First-principles data

r²SCAN+rVV10 with HSE06 band edges gives a CaHCl(001)/SrTiO3(100) junction a VBO (film − the substrate) of -0.663 eV and a CBO (film − the substrate) of 0.923 eV.
r²SCAN+rVV10 with HSE06 band edges predicts that a Li3TaO4(001)/AuI(001) junction has a VBO (film − the substrate) of -2.37 eV and a CBO (film − the substrate) of 1.69 eV.